Compound  Symmetry  Theory  Elastic constant C44 [GPa]  Poisson's ratio νH in the Hill approximation  Isotropic aggregate VP [km s⁻¹]  Polycrystalline shear wave velocity [km s⁻¹]  ΘD (elastic) [K]
NbMoCN  P3m1  MACE-MPA-0 (machine-learned potential)  117.5  0.329  7.776  3.928  593.6